Simulation summary

Within hybrid DFT (HSE06), orthorhombic As2W (space group Cmc2_1, No. 36) (uniaxial [001] strain of -1%) is found to have a density of states within about 0.2 eV of the Fermi level of 0.118 states/eV per atom.